Calculated properties

r²SCAN gives SrCa2Mg6N6 (space group P-3m1) a calculated Kane energy parameter of the lowest vertical band-to-band transition of 3.44 eV.